Calculated properties

Calculations on the (001) surface of rocksalt aluminum arsenide (d_slab = 10.6 Å) with PBE+D3(BJ) (remark: doubtful: it includes the strain energy of another functional's geometry) yield a γ_surf of 0.67 J/m^2. With DFT (LDA), we obtain for the (100) surface of orthorhombic ordered PtGe0.5Si0.5 [Pmn21] (d_slab = 5.5 Å) a WF of 5.09 eV. With PBE+D3(BJ), we obtain for a nanosheet of monoclinic ordered HfS0.5Se1.5 [C2/m] (1L) an IP of 5.60 eV. Calculations on a sheet of BiSbSe3 [R3m] (1 layer) with DFT-r2SCAN (remark: doubtful) yield an IP of 5.82 eV. Calculations on the (001) surface of Mn [Fm-3m] (10.5 Å film) with DFT-PBEsol (remark: doubtful) yield a density of electronic states g(E) within roughly 0.2 eV on either side of the Fermi level of 1.704 states/eV per atom. Calculations on the Re_Mo defect in 2H-molybdenum disulphide [P63/mmc] (substituted fraction x = 1/8) with PBE+D3(BJ) yield a calculated largest gap near EF of 0.617 eV and a calculated HOMO-LUMO energy gap ΔEHL of 0.000 eV. With DFT-PBE, we obtain for a neutral Sc vacancy (3-fold site) in Sc2CSe [R3m] (28-atom cell, from the pure elements) an E_f of 0.77 eV. With DFT (LDA), we obtain for the (11-20) surface of rhombohedral IrCo [R-3m] (d_slab = 6.5 Å) a spin polarisation of the electronic states near the Fermi level of -8.02 % and a maximum local spin moment of 1.494 μ_B. With PET-OMat-S (machine-learned potential), we obtain for rhombohedral ordered Ge2Sn0.5Si0.5N4 [R3m] a Hill-averaged shear modulus GH of 153.7 GPa, a Hill-averaged Young's modulus of 370.2 GPa, a second-order elastic constant C11 of 441.7 GPa, a second-order elastic constant C12 of 113.1 GPa, a second-order elastic constant C13 of 78.00 GPa and a second-order elastic constant C33 of 456.1 GPa. With HSE06@PBE, we obtain for monoclinic Ga2Te3 (digallium tritelluride) [Cc] a calculated direct band gap of 1.352 eV. With DFT-PBEsol, we obtain for the (100) surface of tetragonal Zr2N [P42/mnm] (d_slab = 10.7 Å) a γ_surf of 2.62 J/m^2. Calculations on the (110) surface of W3Mo4 [C2/m] (4.3 Å film) with DFT-PBEsol yield a WF of 4.49 eV. Calculations on a nanosheet of 3R-molybdenum diselenide (4 layers thick) with r2SCAN+rVV10 (remark: doubtful) yield a CBM depth below vacuum of 4.04 eV. With DFT (LDA), we obtain for monoclinic W3Ge2Si4 [C2/m] a density of electronic states g(E) within roughly 0.4 eV on either side of the Fermi level of 0.189 states/eV per atom. Calculations on a nanosheet of monoclinic ZnPS3 [C2/m] (2 layers thick) with GLLB-SC yield an effective mass of electrons of 0.27 m₀. Calculations on the (110) surface of InAlN2 [I-42d] (5.0 Å film) with DFT (LDA) yield an IP of 5.35 eV. With DFT-PBE, we obtain for a neutral Sc vacancy (site 3 of 3) in Sc5N4P [R-3m] (30-atom cell) an average outward movement of the atoms coordinating the defect site of 0.162 Å and a maximum displacement of a host atom from its unrelaxed position of 0.168 Å. Calculations on the neutral V_C defect in trigonal Ti3CN2 [P-3m1] (supercell of 24 atoms) with DFT-r2SCAN yield a density of electronic states g(E) within roughly 0.4 eV on either side of the Fermi level of 0.375 states/eV per atom. Calculations on SnGeSTe [R3m] with DFT-PBE yield a lattice parameter along the a axis of 4.172 Å and a unit-cell parameter c of 21.46 Å. With DFT-PBEsol, we obtain for a (0001)-oriented film of HfSn2 (about 13 Å thick, with indium in place of the outermost tin) a calculated Eg of 0.00 eV. With DFT-r2SCAN, we obtain for the Si_C defect in hexagonal Nb5C2N3 [P-6m2] (substituted fraction x = 1/8) a density of electronic states g(E) within roughly 0.4 eV on either side of the Fermi level of 0.436 states/eV per atom. With r2SCAN+D3(BJ), we obtain for a nanosheet of orthorhombic GaTeCl [Pnnm] (1L) an IP of 6.84 eV. Calculations on the (11-20) surface of trigonal BeCdZnSe3 [P3m1] (d_slab = 4.0 Å) with PBEsol+D3(BJ) yield a CBM depth below vacuum of 3.55 eV. With PET-OMat-S (machine-learned potential), we obtain for a neutral Ni vacancy in Ru2RhNiAl4 [R-3m] (32-atom cell, from the pure elements) an E_f of 2.21 eV.